Computed values

sublimation Mg2(C9H20NSi)4(s) → Mg2(C9H20NSi)4(g) (C9H20NSi has SMILES C[Si](C)(C)[N-]C1CCCCC1), P-1 molecular crystal with 1 formula unit in the primitive unit cell
functional: r2SCAN-D4//rev-vdW-DF2
remark: the same calculation in rev-vdW-DF2 missed its lab check on differences between like compounds
static sublimation energy (no vibrations): 178.7 kJ/mol
sublimation enthalpy at 298 K: 178.1 kJ/mol
D4 dispersion part of the static sublimation energy: 135.7 kJ/mol

solid Nb(C5H15N2Si)2(NtBu)(NMe2) (C5H15N2Si has SMILES CN(C)[N-][Si](C)(C)C), molecular crystal, sp. gr. P21/c, Z(primitive) = 4, assumed isotypic with the Ta analogue
functional: rev-vdW-DF2
remark: this method missed its lab check on differences between like compounds; this functional's sublimation energies depend on the pseudopotentials
static sublimation energy (no vibrations): 127.4 kJ/mol
sublimation enthalpy at 298 K (estimated as the static energy minus 2RT): 122.5 kJ/mol
energy to separate the crystal into unrelaxed molecules: 132.2 kJ/mol
energy change of a free molecule on relaxing from its shape in the crystal: -4.8 kJ/mol

solid Dy(C12H26N5)(C5H5)2 (C12H26N5 has SMILES CC(C)N=C(N=C(N(C)C)N(C)C)[N-]C(C)C), molecular crystal, space group P-1, 2 formula units per primitive cell
functional: r2SCAN-D4//rev-vdW-DF2
remark: the same calculation in rev-vdW-DF2 missed its lab check on differences between like compounds
static sublimation energy (no vibrations): 130.5 kJ/mol
sublimation enthalpy at 298 K (estimated as the static energy minus 2RT): 125.6 kJ/mol
D4 dispersion part of the static sublimation energy: 90.4 kJ/mol

solid C2H9B3Cl2N4 (SMILES CN(C)B1NB(Cl)NB(Cl)N1), molecular crystal, space group P-1, 4 formula units per primitive cell
functional: r2SCAN-D4//rev-vdW-DF2
remark: the same calculation in rev-vdW-DF2 missed its lab check on differences between like compounds
static sublimation energy (no vibrations): 92.4 kJ/mol
sublimation enthalpy at 298 K: 87.0 kJ/mol
D4 dispersion part of the static sublimation energy: 48.4 kJ/mol

sublimation Ba2(C9H19N4)4(s) → Ba2(C9H19N4)4(g) (C9H19N4 has SMILES CC(=CC(C)=NN(C)C)[N-]N(C)C), P-1 molecular crystal with 1 formula unit in the primitive unit cell
functional: PBE0-D4//rev-vdW-DF2
remark: the same calculation in rev-vdW-DF2 missed its lab check on differences between like compounds
static sublimation energy (no vibrations): 185.0 kJ/mol
sublimation enthalpy at 298 K: 181.6 kJ/mol
D4 dispersion part of the static sublimation energy: 217.3 kJ/mol